Computed values

Formula & System & Theory & Remark & Overall reaction energy per atom removed [eV] \\
\hline
(111) face of β-PbF$_{2}$ & reaction Pb* + 2 F* + 2 HBr(g) → Pb vacancy + PbBr2(g) + 2 HF(g) at a top Pb atom (originally bonded to 7 F), surface area of 1.35 nm² per cell & HSE06-D3(BJ)//r²SCAN+rVV10 & r2SCAN+rVV10 missed its lab check on which materials etch; may include a rearrangement of the surface; the vacancy's form may be peculiar to r2SCAN+rVV10 & 1.76 \\
α-AlF3(01-12) at its fivefold site & reaction Al* + 3 F* + CF3COOH(g) → Al vacancy + AlF2(CF3COO)(g) + HF(g) at a top Al atom (originally bonded to 5 F), 1.92 nm² cell & rev-vdW-DF2//r²SCAN+rVV10 & r2SCAN+rVV10 missed its lab check on which materials etch & 4.60 \\
(001) SnF$_{4}$ surface & reaction Sn* + 4 F* + 2 HBr(g) → Sn vacancy + SnF2Br2(g) + 2 HF(g) at a top Sn atom (originally bonded to 6 F), surface area of 1.65 nm² per cell & r²SCAN+rVV10 & this method missed its lab check on which materials etch & 3.40 \\